Calculated properties

monolayer In$_2$Se$_3$ with the α-In$_2$Se$_3$-type structure, in a form with sixfold metals and the middle anion centred (AbCaB), on the polar form's lattice / r²SCAN+rVV10 (remark: not checked against measurements) / ΔE relative to the polar phase: 88.73 meV per 5-atom cell
wurtzite Zn0.67Mg0.33O with La on 12.5% of the cation sites and compensating vacancies on 6.25% of the cation sites, stress-free, one quasi-random Zn23Mg16La6O48 cell, single domain / r²SCAN+rVV10 / piezoelectric tensor component e33 at fixed internal coordinates: -0.36 C/m² / internal-strain contribution to the piezoelectric constant e33: 1.82 C/m² / clamped-ion elastic modulus C33: 260 GPa
amorphous InGaZnO4, Ga atom (bonded to 5 O; 3.15 Å from the defect) at an O vacancy (charge +2; the missing O was bonded to 2 Ga and 1 Zn; nearest metals Zn at 1.6 Å, Ga at 2.3 Å, Ga at 2.3 Å, Ga at 2.6 Å and Ga at 3.2 Å) / LAK on r²SCAN geometries (remark: such values missed their lab check; a learned potential made the glass) / ⁷¹Ga NMR quadrupolar coupling parameter C_Q: -17.3 MHz
amorphous SiO2 with 4.1 OH per nm², etch step (*O)2Si(OH)2 + HF(g) → (*O)SiF(OH)2 + *OH (HF breaking the Si-O back bond), at a site where one Si atom starts bonded to O at 1.60, O at 1.63, O at 1.64, O at 1.64 Å, 1.45 nm² cell / transition-state theory on rev-vdW-DF2//r²SCAN+rVV10 (remark: r2SCAN+rVV10 missed its lab check on barriers; one patch of a glass that a learned potential made; one site of one small amorphous model; the surface is metastable, as it has a lower form) / log10 of the rate per empty site in s⁻¹ for gas-phase reactant at 1 Torr crossing the barrier at 25 °C: -5.4 / log10 of the rate per empty site in s⁻¹ for gas-phase reactant at 1 Torr crossing the barrier at 250 °C: -2.0 / log10 of the rate per empty site in s⁻¹ for gas-phase reactant at 1 Torr crossing the barrier at 600 °C: -0.1 / log10 of the kinetic constant in s⁻¹ for the adsorbed molecule passing over the barrier at 25 °C: -4.6 / log10 of the kinetic constant in s⁻¹ for the adsorbed molecule passing over the barrier at 250 °C: 2.6 / log10 of the kinetic constant in s⁻¹ for the adsorbed molecule passing over the barrier at 600 °C: 6.4
Σ13[$\bar{1}$11](431) symmetrical tilt grain boundary in FCC silver / r²SCAN (remark: not checked against measurements) / separation energy: 1.63 J/m^2
diamond cubic Si [Fd-3m], Zn on Si's site next to interstitial Li, net spin 1 μB at charge 0 and 0 μB at charge -1 / DD-r²SCAN / mass-weighted displacement ΔQ between charge states 0 and -1: 1.16 amu^½ Å / ΔR$_{max}$ between charge states 0 and -1: 0.08 Å
gas-phase reaction Lu(NMe2)3 → LuH(NMe2)2 + MeN=CH2 / PBE0-D3(BJ) (remark: not checked against measurements) / enthalpy change of the reaction at 298 K: 191.6 kJ/mol / molar reaction entropy Δ_rS_m at 298 K and 1 bar: 171 J/(mol K)
free-standing (100) slab of polar orthorhombic (Pca21) Hf$_{0.5}$Zr$_{0.5}$O$_2$ with 6 cation layers, polar axis c, Hf and Zr in alternate planes, with 1 × (O replaced by NH) on each face per 26 Å² cell / HSE06 on r²SCAN+rVV10 geometries (remark: not checked against measurements; sensitive to the arrangement of H; the k-mesh can miss a band edge) / ionization potential of the positively poled surface: 6.07 eV / ionisation energy I of the surface with negative bound charge: 6.29 eV / electron affinity of the positive polar surface: 2.14 eV / depth of the conduction band minimum below the vacuum level of the negative polar face: 2.35 eV / computed bandgap (counting any surface states): 3.94 eV
bare C54 TiSi$_2$(001) surface, reaction [C6H6N]* + MoCl5 → Cl* + [C6H6N]MoCl4 at a full inhibitor layer of aniline (bound by aniline → C6H6N* + H*; 4.5 per nm²), 1.57 nm² cell / r²SCAN+rVV10 (remark: not checked against measurements; from a constrained structure, not a true saddle; the adsorbed precursor is ionized, so this holds only at about one per cell; the slab has a lower form) / surface reaction barrier starting from the adsorbed state: 1.66 eV
reaction Ni(CH2CHCH2)(Cp)* + H* → Ni(Cp)* + CH3CHCH2* on Ni-terminated δ-Ni2Si(100) (axes b < a < c) / optB88-vdW//rev-vdW-DF2 (remark: the same calculation in rev-vdW-DF2 missed its lab check; only an estimate, as no saddle converged) / activation barrier from reactants adsorbed at infinite separation: 0.67 eV
restructured a-Si$_3$N$_4$ with NH$_2$ and NH, recoil ejection of Si from the surface, kick along the outward normal to the Si atom, which has 4 Si-N bonds to the surface and lies 3.29 Å below the highest atom, 1.16 nm² cell at 0 K / r²SCAN molecular dynamics (remark: not checked against measurements; it probably has to squeeze past another atom; a learned potential made the glass) / minimum recoil energy for ejection: 18.6 eV / threshold recoil energy as a multiple of the removal energy without relaxation: 1.26
Ni(CH$_2$CHCH$_2$)* + H* → Ni* + CH$_3$CHCH$_2$* on NiAl(110) (mixed Al/Ni termination) / optB88-vdW//rev-vdW-DF2 (remark: the same calculation in rev-vdW-DF2 missed its lab check; the saddle is only one stage's, and another may be higher; DFT didn't follow the whole path) / activation barrier from reactants adsorbed at infinite separation: 1.09 eV
electron-impact dissociative attachment of HfClBr$_3$ gas forming HfClBr$_2$ and Br⁻ / CCSD(T)//ωB97X-D3(BJ) (remark: not checked against measurements) / 0 K thermochemical threshold energy: 1.24 eV
interstitial H near the interface of nitrided SiO2 on 4H-SiC(11-20), 6.8 Å into the 4H-SiC from interface 2, bonded to 1 C at charge +1, bonded to 4 Si at charge -1 / TASK (remark: one site in one model; a metastable level in HSE06; the same calculation in HSE06 missed its lab check) / (+1/0) charge transition level above the VBM of 4H-SiC: 2.22 eV / (0/-1) charge transition level above the VBM of 4H-SiC: 0.74 eV
gallium zinc oxide (amorphous, 1 Ga per 5 Zn), Zn atom (bonded to 4 O; 2.30 Å from the defect) at interstitial H (charge +1; as a hydroxyl; nearest metals Zn at 2.3 Å, Zn at 2.4 Å, Zn at 2.5 Å, Zn at 2.7 Å and Zn at 3.0 Å) / HSE06 on r²SCAN geometries (remark: such values missed their lab check; a learned potential made the glass) / ⁶⁷Zn quadrupole coupling C_Q (eQV_zz/h): -28.8 MHz
a-InGaZnO (In:Ga:Zn = 1:2:1), Zn atom (neighbours O at 1.94, 1.97, 2.00, 2.17 and 2.35 Å; nearest metal Zn at 2.89 Å; 2.35 Å from the defect) at interstitial H (charge 0; as unbonded H; nearest metals Zn at 2.3 Å, Ga at 2.5 Å, Zn at 2.7 Å, Ga at 2.7 Å and In at 2.7 Å) / r²SCAN (remark: a learned potential made the glass; this form is never the stable one in HSE06) / s contribution to the local spin moment in the PAW sphere: -0.005 electrons / α minus β p-electron population in the atom's PAW sphere: -0.004 electrons / n$_d$↑ − n$_d$↓ in the atom's PAW sphere: 0.005 electrons
1T-PtSe$_2$ (monolayer, free-standing), defect: H adatom / HSE06 (remark: not checked against measurements) / binding energy of the free neutral atom to the sheet (positive if bound): 1.34 eV
Nb$_4$N$_3$ [I4/mmm], copper replacing niobium, the lowest of the inequivalent sites, rich limits set by the pure elements or spontaneous vacancies, ignoring other compounds / PBEsol on r²SCAN geometries (remark: not checked against measurements) / defect formation energy of dissolved Cu, Nb-rich chemical potentials, bulk Cu reference: 2.67 eV / defect formation energy of dissolved Cu, N-rich chemical potentials, bulk Cu reference: 0.63 eV
gallium zinc oxide (amorphous, 1 Ga per 2 Zn), O atom (bonded to 1 Ga and 3 Zn; 3.21 Å from the defect) at interstitial H (charge +1; as a hydroxyl; nearest metals Zn at 2.3 Å, Ga at 2.4 Å, Ga at 2.8 Å, Zn at 3.0 Å and Zn at 3.1 Å) / r²SCAN (remark: not checked against measurements; a learned potential made the glass; includes a lasting rearrangement of the glass; without the cell's charged background, about 0.2 eV higher per unit of positive charge; with the core hole its sign may differ) / initial-state ΔBE(O 1s) vs. the O mean in the defect-free film: -0.36 eV / initial-state chemical shift of the O 1s XPS binding energy from the same atom's defect-free value: 0.08 eV
clean RuAl(110) surface, B atom (bonded to 3 C, and to 2 Ru of the surface) of intact adsorbed BMe3, coverage 1.00 per nm² / r²SCAN on r²SCAN+rVV10 geometries / Bader atomic charge q(B) in the electronic ground state: 1.60 e / Q$_{Bader}$ of B (final state, incl. core-hole charge): -0.18 e / adsorbate's uptake of Bader electrons in response to core ionisation (overstates the charge transfer): 0.87
H loss from Si$_3$H$_8$* to give SiH$_3$SiH$_2$SiH$_2$* and H* on the Si-terminated (210) facet of TiSi (axis convention b < c < a) / RPBE//rev-vdW-DF2 (remark: not checked against measurements; an adsorbate has partly split) / reaction energy at infinite separation of the adsorbed species: -0.23 eV
cubic boron monophosphide, zinc interstitial / DD-RSH-CAM (remark: this charge state isn't settled) / nearest-neighbour distance d$_{NN}$ of Zn (neighbour: B), charge +2: 2.07 Å / nearest-neighbour distance d$_{NN}$ of Zn (neighbour: B), charge +1: 2.06 Å / nearest-neighbour distance d$_{NN}$ of Zn (neighbour: B), charge 0: 2.06 Å
ScF$_3$(100) surface at its five-coordinated site, ligand transfer F* + AlCl(CH3)2 → Cl* + AlF(CH3)2, which hands Cl to a top Sc atom (originally bonded to 5 F), 1.62 nm² cell / ωB97M-V//r²SCAN+rVV10 (remark: not checked against measurements) / ΔE$_{ads}$ before reaction (negative if bound): -2.32 eV / E$_{rxn}$, isolated reactants to isolated products: -0.23 eV
W-site Zr in free-standing 2H-WTe$_2$ single layer / rev-vdW-DF2 (remark: not checked against measurements) / E$_{form}$ (neutral, hcp Zr and bcc W references): -1.48 eV